Compound; Symmetry; Functional; Result
Zr-Pd-Cu compound ZrPdCu4; F-43m; r²SCAN; "Re εr at 633 nm wavelength -0.11; imaginary part of the dielectric function at 633 nm 29"
ZnGa7Al4; P-1; r²SCAN; "Re εr at 633 nm wavelength -63; imaginary part of the dielectric function at 633 nm 19"
thulium molybdenum selenide TmMo6Se8; R-3; r²SCAN; atomic volume 20 Å³/atom
Co5Zn2AlB2; P4/mbm; r²SCAN; net spin moment 0.0 μ_B/atom
bismuth scandium sulfide BiScS2; C2/c; r2SCAN+rVV10; "plasma energy ħω_p 4.21 eV; RMS Fermi velocity 11.6 ×10⁵ m/s; bulk resistivity × electron mean free path 32.5 ×10⁻¹⁶ Ω m²; smallest principal plasma frequency 0.76 eV; maximum plasma frequency 5.41 eV; figure of merit ρλ along the optimal transport axis 20.1 ×10⁻¹⁶ Ω m²"
magnesium palladium telluride MgPd5Te; P4/mmm; r²SCAN; "Pd 4d partial density of states at the Fermi level per eV per Pd atom 0.24; Te 5s partial density of states at the Fermi level per eV per Te atom 0.022; Te 5p partial density of states at the Fermi level per eV per Te atom 0.49"
Y-Au-Zn compound YAu6Zn6; P6/mmm; r²SCAN; "Y 4d orbital occupancy per atom 2.5; DOS-weighted average of E − EF over occupied Y 4d states -3.15 eV; Au 5d orbital occupancy per atom 9.7; DOS-weighted average of E − EF over occupied Au 5d states -4.87 eV; Zn 3d orbital occupancy per atom 10; DOS-weighted average of E − EF over occupied Zn 3d states -7.78 eV"
Sr2LaCu2GaO7; Ima2; r²SCAN; "∂Eg/∂p 1.6 meV/GPa; theoretical change in band gap per unit volumetric strain -0.20 eV; theoretical direct band gap deformation potential ∂Eg,dir/∂ln V -0.87 eV; fractional change in magnetic moment per fractional change in volume 0.20; bulk modulus −V(∂P/∂V) 124 GPa"
BaHf2F11; Ibam; r²SCAN; D(EF) 0.83 per eV per atom
Li6CaAmO6; P-31c; r2SCAN shifted to the HSE06 gap; "ordinary refractive index at 589 nm 1.84; refractive index nc at 589 nm 1.91"
Na-Au compound Na2Au; I4/mcm; r²SCAN; "mean Bader atomic volume of sodium 12.7 Å^3; mean Bader atomic volume of gold 48.8 Å^3"
potassium gold tin sulfide K2Au2SnS4; P-1; r2SCAN+rVV10; "stiffness coefficient c45 1.5 GPa; stiffness coefficient c46 -0.9 GPa; stiffness coefficient c56 1.1 GPa"
C9H10N2O4S; P21; r2SCAN+rVV10; theoretical direct gap Eg^dir 4.03 eV
Sc5TiIr6; Immm; r²SCAN; "reflectance (λ = 450 nm) 37 %; reflectance (λ = 550 nm) 46 %; reflectance (λ = 633 nm) 55 %; reflectance (λ = 650 nm) 57 %"
C9H7BrCuN3O2; P-1; r2SCAN+rVV10; "mean Bader atomic volume of copper 15.0 Å^3; mean Bader atomic volume of carbon 9.1 Å^3; mean Bader atomic volume of oxygen 17.0 Å^3; mean Bader atomic volume of nitrogen 12.3 Å^3; mean Bader atomic volume of hydrogen 4.9 Å^3; mean Bader atomic volume of bromine 31.7 Å^3"
magnesium aluminum oxide MgAl10O16; R3m; r²SCAN; "shear modulus μ 113 GPa; elastic modulus 287 GPa; ν 0.27; density 3.64 g/cm3; bulk modulus −V(∂P/∂V) 207 GPa; universal anisotropic index 0.93"